G0W0+BSE run on Y2B2O4SeS [Cm] finished: binding energy E_bind of the lowest momentum-direct exciton = 0.798 eV, lowest bright exciton energy = 4.232 eV, refractive index at 589 nm including excitonic effects = 2.011
HSE06+BSE run on LiTlHfF6 [P312] finished: binding energy E_bind of the lowest momentum-direct exciton = 1.467 eV, lowest bright exciton energy = 5.510 eV, refractive index at 589 nm including excitonic effects = 1.678
HSE06+BSE run on double perovskite Ba2ScTaO6 [Fm-3m] finished: binding energy E_bind of the lowest momentum-direct exciton = 0.601 eV, refractive index at 589 nm including excitonic effects = 2.200
HSE06+BSE run on BaCa2C3N6 [C2/m] finished: binding energy E_bind of the lowest momentum-direct exciton = 0.903 eV, lowest bright exciton energy = 4.328 eV, refractive index at 589 nm including excitonic effects = 1.953
HSE06+BSE run on scandium tungsten oxide (Sc6WO12) [R-3] finished: binding energy E_bind of the lowest momentum-direct exciton = 1.055 eV, lowest bright exciton energy = 4.209 eV, refractive index at 589 nm including excitonic effects = 2.312
HSE06+BSE run on K2H6GeO6 [R-3] finished: binding energy E_bind of the lowest momentum-direct exciton = 0.889 eV, refractive index at 589 nm including excitonic effects = 1.724
HSE06+BSE run on delafossite copper aluminum oxide [R-3m], -1% uniaxial strain along [0001] finished: binding energy E_bind of the lowest momentum-direct exciton = 0.547 eV, lowest bright exciton energy = 3.613 eV, refractive index at 589 nm including excitonic effects = 2.460
HSE06+BSE run on calcium lanthanum tantalum oxide (Ca2LaTaO6) [R-3], -1.6% biaxial strain in the (0001) plane (remark: doubtful) finished: binding energy E_bind of the lowest momentum-direct exciton = 1.075 eV, lowest bright exciton energy = 4.818 eV, refractive index at 589 nm including excitonic effects = 2.150
HSE06+BSE run on CaCl2 [P42/mnm] finished: binding energy E_bind of the lowest momentum-direct exciton = 1.227 eV, refractive index at 589 nm including excitonic effects = 1.846; vs lab value: CaCl2 (phase not stated): refractive index = 1.52 (orthorhombic)
HSE06+BSE run on lithium peroxide (LiO) [P42/mnm], -3% biaxial strain in the (001) plane, other dimensions held finished: binding energy E_bind of the lowest momentum-direct exciton = 3.838 eV, lowest bright exciton energy = 5.038 eV
HSE06+BSE run on Li7O2Cl3 [I4/mmm], at 1.5 GPa finished: binding energy E_bind of the lowest momentum-direct exciton = 0.794 eV, lowest bright exciton energy = 6.122 eV, refractive index at 589 nm including excitonic effects = 1.855
HSE06+BSE run on lutetium aluminum tungsten oxide (LuAlWO6) [P312] (remark: doubtful) finished: binding energy E_bind of the lowest momentum-direct exciton = 0.783 eV, lowest bright exciton energy = 3.798 eV, refractive index at 589 nm including excitonic effects = 2.249
HSE06+BSE run on K2CaH3F [Immm], +0.5% biaxial strain in the (001) plane finished: binding energy E_bind of the lowest momentum-direct exciton = 1.181 eV, lowest bright exciton energy = 3.325 eV, refractive index at 589 nm including excitonic effects = 1.877
HSE06+BSE run on KHBr2 [R-3m], -2.4% uniaxial strain along [1-100] finished: binding energy E_bind of the lowest momentum-direct exciton = 1.241 eV, lowest bright exciton energy = 4.385 eV, refractive index at 589 nm including excitonic effects = 1.797
HSE06+BSE run on SrCaW2O8 [I-4] finished: binding energy E_bind of the lowest momentum-direct exciton = 1.698 eV, lowest bright exciton energy = 4.575 eV, refractive index at 589 nm including excitonic effects = 1.993
HSE06+BSE run on NaK2F3 [I4/mmm] finished: binding energy E_bind of the lowest momentum-direct exciton = 1.891 eV, lowest bright exciton energy = 6.136 eV, refractive index at 589 nm including excitonic effects = 1.462